Computed values

amorphous InGaZnO₄, O atom (bonded to 1 In and 2 Ga; 1.71 Å from the defect) at interstitial H (charge -1; as a hydroxyl; nearest metals Zn at 2.5 Å, Ga at 2.6 Å, Ga at 2.6 Å, Zn at 2.7 Å and In at 3.0 Å) by LAK on r2SCAN geometries (remark: such values missed their lab check; a learned potential made the glass; it may ionize in a larger cell; metals trap two of the electrons, and in HSE06 such forms are almost never as stable as charge +1; includes a lasting rearrangement of the glass) → quadrupole coupling C_Q of ¹⁷O -4.57 MHz